Calculated properties

Y3RhSn3 (C2/m) was studied in r²SCAN, where its electron occupation of the 4d subshell per yttrium atom equals 2.0, its band center ε_4d − EF of occupied Y states equals -1.96 eV, its electron occupation of the 4d subshell per rhodium atom equals 8.5, its band center ε_4d − EF of occupied Rh states equals -2.35 eV, its electron occupation of the 5s subshell per tin atom equals 1.3 and its band center ε_5s − EF of occupied Sn states equals -7.74 eV. Within r2SCAN+rVV10, triclinic C13H10CuN2O6 (P-1) is found to have an electron occupation of the 2p subshell per carbon atom of 2.5, a carbon 2p band centre (filled states only, valence band top at zero) of -5.56 eV, an electron occupation of the 2p subshell per oxygen atom of 4.7 and an oxygen 2p band centre (filled states only, valence band top at zero) of -3.98 eV.